Computed values

crystal, space group, theory, VRH shear modulus G [GPa], Young's modulus (Voigt–Reuss–Hill average) [GPa], HgSe–HgS mixing energy (P63mc endmembers as reference) [meV atom⁻¹], isotropic Poisson ratio (VRH), polycrystalline longitudinal sound velocity [km s⁻¹], transverse sound velocity vt of the polycrystalline aggregate [km s⁻¹]
Hg4SeS3, No. 8, Stillinger-Weber (force field), 22.70, 60.89, 3.749, 0.341, 3.461, 1.700